Crystal, Symmetry, Functional, Mixing energy relative to ScCu2O4 and LuCu2O4 in the I41/a structure [meV atom⁻¹], Poisson's ratio (Hill), Longitudinal sound velocity v_l (polycrystalline) [km/s], v_t (polycrystal) [km/s], Debye characteristic temperature from elastic data [K]
LuScCu4O8, I-4, GGA-PBEsol, 1.575, 0.351, 6.086, 2.914, 451.7